Calculated properties

| Crystal | Space group | System | Functional | Remark | Result |
|---|---|---|---|---|---|
| TaN | P-6m2 | randomly placed C atoms on N sites, 11.8 per 100 lattice sites, or 24% of the N sites | DFT-PBEsol | - | root-mean-square displacement of atoms from their ideal lattice positions 0.02 Å; largest principal strain against the perfect crystal at equal volume (in any cell, uncertain by up to 2 points) 0.8 % |
| CoSi | P2₁3 | randomly placed interstitial C atoms, 6.2 per 100 lattice sites | DFT-PBEsol | the interstitials may not be on their most stable site; a cell changed shape, which a film might not allow; not fully relaxed | root-mean-square displacement of atoms from their ideal lattice positions 0.21 Å; largest principal strain against the perfect crystal at equal volume (in any cell, uncertain by up to 2 points) 3.0 %; average number of silicon atoms coordinating an interstitial 2.8; average number of cobalt atoms coordinating an interstitial 3.2 |
| ZrN | Fm-3m | randomly placed Zr vacancies, 12.0 per 100 lattice sites, or 24% of the Zr sites | DFT-PBEsol | - | root-mean-square displacement of atoms from their ideal lattice positions 0.27 Å; largest principal strain against the perfect crystal at equal volume (in any cell, uncertain by up to 2 points) 1.1 % |
| Ti | P6₃/mmc | randomly placed Al atoms on Ti sites, 6.2 per 100 lattice sites | DFT-PBEsol | - | root-mean-square displacement of atoms from their ideal lattice positions 0.05 Å; largest principal strain against the perfect crystal at equal volume (in any cell, uncertain by up to 2 points) 0.4 % |
| RhSi | Pnma | randomly placed interstitial O atoms, 6.0 per 100 lattice sites | DFT-PBEsol | many defects may have changed form on relaxing | root-mean-square displacement of atoms from their ideal lattice positions 0.26 Å; largest principal strain against the perfect crystal at equal volume (in any cell, uncertain by up to 2 points) 1.5 %; average number of silicon atoms coordinating an interstitial 2.7; average number of rhodium atoms coordinating an interstitial 1 |
| Rh | Fm-3m | randomly placed P atoms on Rh sites, 2.9 per 100 lattice sites | DFT-PBEsol | - | root-mean-square displacement of atoms from their ideal lattice positions 0.07 Å; largest principal strain against the perfect crystal at equal volume (in any cell, uncertain by up to 2 points) 0.2 % |
| TiC | Fm-3m | randomly placed O atoms on C sites, 5.8 per 100 lattice sites, or 12% of the C sites | DFT-PBEsol | - | root-mean-square displacement of atoms from their ideal lattice positions 0.04 Å; largest principal strain against the perfect crystal at equal volume (in any cell, uncertain by up to 2 points) 0.1 % |
| ZrSi₂ | Cmcm | randomly placed Si vacancies, 11.8 per 100 lattice sites, or 18% of the Si sites | DFT-PBEsol | - | root-mean-square displacement of atoms from their ideal lattice positions 0.16 Å; largest principal strain against the perfect crystal at equal volume (in any cell, uncertain by up to 2 points) 1.3 % |
| Re₂Al | I4/mmm | randomly placed Al atoms on Re sites, 6.2 per 100 lattice sites, or 9% of the Re sites | DFT-PBEsol | - | root-mean-square displacement of atoms from their ideal lattice positions 0.07 Å; largest principal strain against the perfect crystal at equal volume (in any cell, uncertain by up to 2 points) 2.2 % |
| Ta₂N | P-3m1 | randomly placed Al atoms on Ta sites, 3.0 per 100 lattice sites, or 5% of the Ta sites | DFT-PBEsol | - | root-mean-square displacement of atoms from their ideal lattice positions 0.04 Å; largest principal strain against the perfect crystal at equal volume (in any cell, uncertain by up to 2 points) 0.8 % |
| Mo | Im-3m | randomly placed interstitial C atoms, 6.0 per 100 lattice sites | DFT-PBEsol | - | root-mean-square displacement of atoms from their ideal lattice positions 0.16 Å; largest principal strain against the perfect crystal at equal volume (in any cell, uncertain by up to 2 points) 0.9 %; average number of molybdenum atoms coordinating an interstitial 6 |
| Al₃V | I4/mmm | antisite disorder, D022 structure, long-range order parameter 0.75, where 1 is ordered and 0 random | DFT-PBEsol | - | root-mean-square displacement of atoms from their ideal lattice positions 0.08 Å; largest principal strain against the perfect crystal at equal volume (in any cell, uncertain by up to 2 points) 2.5 % |
| IrAl | Pm-3m | randomly placed Ir atoms on Al sites, 6.1 per 100 lattice sites, or 12% of the Al sites | DFT-PBEsol | a cell changed shape, which a film might not allow | root-mean-square displacement of atoms from their ideal lattice positions 0.18 Å; largest principal strain against the perfect crystal at equal volume (in any cell, uncertain by up to 2 points) 6.4 % |
| Al3Hf | I4/mmm | antisite disorder, D022 structure, long-range order parameter 0.75, where 1 is ordered and 0 random | DFT-PBEsol | - | root-mean-square displacement of atoms from their ideal lattice positions 0.10 Å; largest principal strain against the perfect crystal at equal volume (in any cell, uncertain by up to 2 points) 2.8 % |
| Mo₃Al | Pm-3n | antisite disorder, long-range order parameter 0.00, where 1 is ordered and 0 random | DFT-PBEsol | - | root-mean-square displacement of atoms from their ideal lattice positions 0.07 Å; largest principal strain against the perfect crystal at equal volume (in any cell, uncertain by up to 2 points) 0.5 % |
| TiSi | Pnma | antisite disorder, long-range order parameter 0.75, where 1 is ordered and 0 random | DFT-PBEsol | the lattice partly rebuilt itself on relaxing; a cell changed shape, which a film might not allow | root-mean-square displacement of atoms from their ideal lattice positions 0.46 Å; largest principal strain against the perfect crystal at equal volume (in any cell, uncertain by up to 2 points) 3.8 % |
| Al3Sc | Pm-3m | randomly placed Sc atoms on Al sites, 2.9 per 100 lattice sites, or 4% of the Al sites | DFT-PBEsol | - | root-mean-square displacement of atoms from their ideal lattice positions 0.04 Å; largest principal strain against the perfect crystal at equal volume (in any cell, uncertain by up to 2 points) 0.1 % |
| HfAl | Cmcm | randomly placed Al atoms on Hf sites, 6.2 per 100 lattice sites, or 12% of the Hf sites | DFT-PBEsol | - | root-mean-square displacement of atoms from their ideal lattice positions 0.13 Å; largest principal strain against the perfect crystal at equal volume (in any cell, uncertain by up to 2 points) 2.3 % |
| VSi₂ | P6₂22 | randomly placed V atoms on Si sites, 5.8 per 100 lattice sites, or 9% of the Si sites | DFT-PBEsol | - | root-mean-square displacement of atoms from their ideal lattice positions 0.06 Å; largest principal strain against the perfect crystal at equal volume (in any cell, uncertain by up to 2 points) 0.8 % |
| W | Im-3m | randomly placed interstitial B atoms, 12.0 per 100 lattice sites | DFT-PBEsol | - | root-mean-square displacement of atoms from their ideal lattice positions 0.24 Å; largest principal strain against the perfect crystal at equal volume (in any cell, uncertain by up to 2 points) 1.2 %; average number of tungsten atoms coordinating an interstitial 6.1 |
| HfN | Fm-3m | randomly placed Si atoms on Hf sites, 5.8 per 100 lattice sites, or 12% of the Hf sites | DFT-PBEsol | - | root-mean-square displacement of atoms from their ideal lattice positions 0.18 Å; largest principal strain against the perfect crystal at equal volume (in any cell, uncertain by up to 2 points) 0.4 % |
| TaC | Fm-3m | randomly placed B atoms on C sites, 12.0 per 100 lattice sites, or 24% of the C sites | DFT-PBEsol | - | root-mean-square displacement of atoms from their ideal lattice positions 0.02 Å; largest principal strain against the perfect crystal at equal volume (in any cell, uncertain by up to 2 points) 0.1 % |
| NiAl | Pm-3m | randomly placed interstitial C atoms, 6.1 per 100 lattice sites, begun on the site that a learned potential chose | DFT-PBEsol | the interstitials may not be on their most stable site; many interstitials left their starting site | root-mean-square displacement of atoms from their ideal lattice positions 0.19 Å; largest principal strain against the perfect crystal at equal volume (in any cell, uncertain by up to 2 points) 2.2 %; average number of aluminum atoms coordinating an interstitial 3.9; average number of nickel atoms coordinating an interstitial 2.1 |
| Ru2Al3 | I4/mmm | randomly placed Al atoms on Ru sites, 12.0 per 100 lattice sites, or 30% of the Ru sites | DFT-PBEsol | - | root-mean-square displacement of atoms from their ideal lattice positions 0.20 Å; largest principal strain against the perfect crystal at equal volume (in any cell, uncertain by up to 2 points) 2.0 % |
| Cu | Fm-3m | randomly placed interstitial C atoms, 5.8 per 100 lattice sites | DFT-PBEsol | - | root-mean-square displacement of atoms from their ideal lattice positions 0.08 Å; largest principal strain against the perfect crystal at equal volume (in any cell, uncertain by up to 2 points) 0.4 %; average number of copper atoms coordinating an interstitial 6 |
| WC | P-6m2 | randomly placed O atoms on C sites, 5.9 per 100 lattice sites, or 12% of the C sites | DFT-PBEsol | - | root-mean-square displacement of atoms from their ideal lattice positions 0.02 Å; largest principal strain against the perfect crystal at equal volume (in any cell, uncertain by up to 2 points) 0.2 % |
| Hf₂Si | I4/mcm | randomly placed Hf atoms on Si sites, 6.2 per 100 lattice sites, or 19% of the Si sites | DFT-PBEsol | - | root-mean-square displacement of atoms from their ideal lattice positions 0.11 Å; largest principal strain against the perfect crystal at equal volume (in any cell, uncertain by up to 2 points) 1.9 % |
| W2N | I41/amd | randomly placed Si atoms on W sites, 12.0 per 100 lattice sites, or 18% of the W sites | DFT-PBEsol | many defects may have changed form on relaxing; not fully relaxed | root-mean-square displacement of atoms from their ideal lattice positions 0.31 Å; largest principal strain against the perfect crystal at equal volume (in any cell, uncertain by up to 2 points) 2.2 % |
| RhAl | Pm-3m | randomly placed interstitial O atoms, 6.1 per 100 lattice sites | DFT-PBEsol | - | root-mean-square displacement of atoms from their ideal lattice positions 0.18 Å; largest principal strain against the perfect crystal at equal volume (in any cell, uncertain by up to 2 points) 1.7 %; average number of aluminum atoms coordinating an interstitial 2.1; average number of rhodium atoms coordinating an interstitial 1.9 |
| AuAl₂ | Fm-3m | antisite disorder, long-range order parameter 0.74, where 1 is ordered and 0 random | DFT-PBEsol | - | root-mean-square displacement of atoms from their ideal lattice positions 0.14 Å; largest principal strain against the perfect crystal at equal volume (in any cell, uncertain by up to 2 points) 0.7 % |
| Al2Lu | Fd-3m | randomly placed Al vacancies, 5.9 per 100 lattice sites, or 9% of the Al sites | DFT-PBEsol | - | root-mean-square displacement of atoms from their ideal lattice positions 0.06 Å; largest principal strain against the perfect crystal at equal volume (in any cell, uncertain by up to 2 points) 0.8 % |
| CuAl2 | I4/mcm | randomly placed Cu vacancies, 6.2 per 100 lattice sites, or 19% of the Cu sites | DFT-PBEsol | - | root-mean-square displacement of atoms from their ideal lattice positions 0.07 Å; largest principal strain against the perfect crystal at equal volume (in any cell, uncertain by up to 2 points) 1.4 % |